Tl<sub>2</sub>CrMnCl<sub>6</sub> (thallium chromium manganese chloride) (#123) (-1% uniaxial deformation along [100]) was studied in GGA-PBE, where its magnetic moment per atom equals 0.90 μB per atom.
Within GGA-PBEsol, B2 CoFe (Pm-3m) is found to have a density of states within about 0.2 eV of the Fermi energy of 0.709 states/eV per atom, a spin polarization ratio near the Fermi energy of -58.45 % and a largest atomic spin magnetic moment of 2.799 μ_B. Measurements on it find an ordered moment of 2.9 μB (for Fe).
Within PET-OMAD-S (machine-learned potential), GeSi<sub>2</sub>N<sub>4</sub> (#11) (+1.6% uniaxial deformation along [001]) is found to have an atomic volume of 11.2 Å³/atom.
Within r²SCAN, Lu2ZrN2S2 (P-6m2) is found to have an atomic volume of 17.9 Å³/atom.